Simulation summary

Dissolved Ag in TiSi2 (Fddd) (rich limits from the elemental reference phases or the onset of spontaneous vacancy formation, neglecting secondary compound phases) was studied in RPBE on r²SCAN geometries (remark: the same calculation in r2SCAN missed its lab check; this route is in doubt), where its equilibrium activation energy for diffusion by the Ti vacancy mechanism, relative to its most stable site (Ti-rich limit) equals 9.25 eV and its equilibrium activation energy for diffusion by the Ti vacancy mechanism, relative to its most stable site (Si-rich limit) equals 5.77 eV. Dissolved Cu in TiB2 (P6/mmm) (rich limits set by the pure elements or spontaneous vacancies, ignoring other compounds) was studied in optB86b-vdW on r²SCAN geometries (remark: the same calculation in r2SCAN missed its lab check; may not be converged with the cell's size; this route is in doubt), where its equilibrium activation energy for diffusion by the Ti vacancy mechanism, relative to its most stable site (Ti-rich limit) equals 13.18 eV and its equilibrium activation energy for diffusion by the Ti vacancy mechanism, relative to its most stable site (B-rich limit) equals 6.79 eV. Within r²SCAN, dissolved Sn in Ti5Si3 (P63/mcm) (rich limits from the elemental reference phases or the onset of spontaneous vacancy formation, neglecting secondary compound phases) (remark: this method missed its lab check; this route is in doubt) is found to have an equilibrium activation energy for diffusion by the Ti vacancy mechanism, relative to its most stable site (Ti-rich limit) of 8.08 eV and an equilibrium activation energy for diffusion by the Ti vacancy mechanism, relative to its most stable site (Si-rich limit) of 3.84 eV. Within r²SCAN, dissolved Ag in TiC (Fm-3m) (rich limits from the elemental reference phases or the onset of spontaneous vacancy formation, neglecting secondary compound phases) (remark: this method missed its lab check; this route is in doubt) is found to have an equilibrium activation energy for diffusion by the Ti vacancy mechanism, relative to its most stable site (Ti-rich limit) of 10.89 eV and an equilibrium activation energy for diffusion by the Ti vacancy mechanism, relative to its most stable site (C-rich limit) of 8.49 eV. Dissolved Ag in Ti2N (P42/mnm) (rich limits from the elemental reference phases or the onset of spontaneous vacancy formation, neglecting secondary compound phases) was studied in PBEsol on r²SCAN geometries (remark: the same calculation in r2SCAN missed its lab check; this route is in doubt), where its equilibrium activation energy for diffusion by the Ti vacancy mechanism, relative to its most stable site (Ti-rich limit) equals 5.83 eV and its equilibrium activation energy for diffusion by the Ti vacancy mechanism, relative to its most stable site (N-rich limit) equals 3.62 eV. Within r²SCAN, dissolved Al in TiN (Fm-3m) (rich limits from the elemental reference phases or the onset of spontaneous vacancy formation, neglecting secondary compound phases) (remark: this method missed its lab check) is found to have an equilibrium activation energy for diffusion by the Ti vacancy mechanism, relative to its most stable site (Ti-rich limit) of 5.89 eV, an equilibrium activation energy for diffusion by the N vacancy mechanism, relative to its most stable site (Ti-rich limit) of 7.59 eV, an equilibrium activation energy for diffusion by the Ti vacancy mechanism, relative to its most stable site (N-rich limit) of 3.68 eV and an equilibrium activation energy for diffusion by the N vacancy mechanism, relative to its most stable site (N-rich limit) of 14.23 eV. Within RPBE on r²SCAN geometries, dissolved Cu in RuTi (Pm-3m) (rich limits from the elemental reference phases or the onset of spontaneous vacancy formation, neglecting secondary compound phases) (remark: the same calculation in r2SCAN missed its lab check; may not be converged with the cell's size; this route is in doubt) is found to have an equilibrium activation energy for diffusion by the Ti vacancy mechanism, relative to its most stable site (Ru-rich limit) of 4.74 eV and an equilibrium activation energy for diffusion by the Ti vacancy mechanism, relative to its most stable site (Ti-rich limit) of 7.86 eV.